{"compound": "tantalum nitride", "space_group": "No. 189", "system": "diffusion of interstitial copper", "method": "RPBE on r2SCAN geometries", "remark": "not checked against measurements; may not be converged with the cell's size", "solution energy at the highest saddle point, relative to bulk Cu [eV]": 8.94}